Simulation summary

Q: What does PBEsol give for the (001) surface of Pd2Ni3 (space group C2/m) (10.9 Å film) (remark: doubtful: it includes the strain energy of another functional's geometry)?
A: The surface energy is 2.43 J/m².